Calculated properties

formula, space group, method, electron band mass [m₀]
CoP4O12, P21, r2SCAN+U, 28.00
Mg(OH)F, "P2_12_12_1, No. 19", DFT-r2SCAN, 0.48
Ba3SrBi2S, "Immm, No. 71", r2SCAN+rVV10, 0.31
Rb2PtAs2, "Cmcm, No. 63", r2SCAN+rVV10, 0.63
RbPrSe2, R-3m, r2SCAN+rVV10, 0.53
CuPtF6, "P-1, No. 2", DFT-r2SCAN, 12.00
RbHg2InTe4, "I222, No. 23", r2SCAN+rVV10, 0.26
Ag4Ni3Sb2O10, "C2/m, No. 12", r2SCAN+U, 0.44
(NO)(BrOF4), Pnma, r2SCAN+rVV10, 9.70
KB3H8, Cmcm, DFT-r2SCAN, 1.20
Cs2Cd3F8, "C2/m, No. 12", DFT-r2SCAN, 0.58
Cs2CuBr2Cl2, Cmce, r2SCAN+rVV10, 5.40
KLa2TaO6, "C2/m, No. 12", DFT-r2SCAN, 2.50
C9H3FMn2O6, "C2/c, No. 15", r2SCAN+rVV10, 4.70
CuIn2PS2, "I-4m2, No. 119", DFT-r2SCAN, 0.09
CBr3F, "Pnma, No. 62", r2SCAN+rVV10, 3.30
K2PuCl4F2, "C2/m, No. 12", r2SCAN+rVV10, 27.00
LaHgO2Br, "P2_1/m, No. 11", DFT-r2SCAN, 0.54
SrCuN, "Pnma, No. 62", DFT-r2SCAN, 0.30
K2SiCl6, "Fm-3m, No. 225", r2SCAN+rVV10, 0.53
Cs4Na2BiAs, "P-6m2, No. 187", r2SCAN+rVV10, 0.17
CsGaS2-mC16, "C2/c, No. 15", r2SCAN+rVV10, 0.81
C20H20I2N8, "P-1, No. 2", r2SCAN+rVV10, 33.00
NbF5, "C2/m, No. 12", r2SCAN+rVV10, 5.70
ZnScAlO4, Imma, DFT-r2SCAN, 0.41
α-Cu2P2O7, -, DFT-r2SCAN, 10.00
Fr2Cu2TiTe4, "C222, No. 21", r2SCAN+rVV10, 0.84
Na2HPO3·5H2O, "Pmn2_1, No. 31", r2SCAN+rVV10, 0.81
CsNa3U4Mo2O20, P-1, DFT-r2SCAN, 47.00
double perovskite NaBa2ReO6, -, DFT-r2SCAN, 1.10
RbNpN2, "C2/m, No. 12", DFT-r2SCAN, 1.70
MgVSiO5, "Cc, No. 9", r2SCAN+U, 3.10